HfO2 in Pca21, Si on Hf's site next to a vacancy of O, in its lowest form at each charge / r2SCAN (remark: not checked against measurements) / relaxation volume in charge state 0 0.7 Å3 / biaxial strain coefficient of the formation energy, (001) plane, tensile strain positive, charge state q = 0 31 meV/% / strain derivative of the defect formation energy under uniaxial tension along [100], charge state 0 -29 meV/%
wurtzite AlN in P63mc, O on N's site next to O on N's site, in its lowest form at each charge / HSE06 (remark: not checked against measurements) / V<sub>rel</sub> (q = -2, E<sub>F</sub> = VBM) 10.2 Å3 / relaxation volume (charge state -2, electron reservoir at the CBM) -3.8 Å3 / rate of change of the formation energy with equibiaxial tensile strain in (001), charge -2, Fermi level at the top of the valence band -429 meV/% / formation energy change per unit tensile strain under [100] uniaxial stress, q = -2, E<sub>F</sub> at the valence band maximum -152 meV/%
diamond cubic Si, F<sub>i</sub>-Al<sub>Si</sub>, in its lowest form at each charge / r2SCAN / relaxation volume in charge state 0 17.4 Å3 / biaxial strain coefficient of the formation energy, (001) plane, tensile strain positive, charge state q = 0 -133 meV/% / strain derivative of the defect formation energy for uniaxial stress along [110] (tensile strain positive), charge state 0, minimum over defect orientations -95 meV/% / rate of change of the formation energy with uniaxial-stress tensile strain along [110], q = 0, highest value over orientations -30 meV/%
4H-CSi in P6<sub>3</sub>mc, Rh<sub>i</sub> defect, in its lowest form at each charge / DD-r2SCAN (remark: the spin is unsure; not checked against measurements) / V<sub>rel</sub> (q = +1, E<sub>F</sub> = VBM) 14.9 Å3 / relaxation volume (charge state +1, electron reservoir at the CBM) 15.3 Å3 / rate of change of the formation energy with equibiaxial tensile strain in (001), charge +1, Fermi level at the top of the valence band -473 meV/% / formation energy change per unit tensile strain under [100] uniaxial stress, q = +1, E<sub>F</sub> at the valence band maximum -189 meV/%
sapphire (Al<sub>2</sub>O<sub>3</sub>), Ru<sub>Al</sub> defect, in its lowest form at each charge / r2SCAN (remark: not checked against measurements) / V<sub>rel</sub> (q = -1, E<sub>F</sub> = VBM) 8.1 Å3 / relaxation volume (charge state -1, electron reservoir at the CBM) 0.1 Å3 / rate of change of the formation energy with equibiaxial tensile strain in (001), charge -1, Fermi level at the top of the valence band -284 meV/% / formation energy change per unit tensile strain under [100] uniaxial stress, q = -1, E<sub>F</sub> at the valence band maximum -100 meV/%
GaInO<sub>4</sub>Zn in P2/m, Se<sub>O</sub> defect, with its cations ordered, in its lowest form at each charge / HSE06 (remark: not checked against measurements) / relaxation volume in charge state 0 18.9 Å3 / biaxial strain coefficient of the formation energy, (001) plane, tensile strain positive, charge state q = 0 -10 meV/% / strain derivative of the defect formation energy under uniaxial tension along [100], charge state 0 -7 meV/%